compound, space group, theory, E_surf [J/m^2]
Hf₇N₈(1-20), No. 2, r2SCAN, 1.61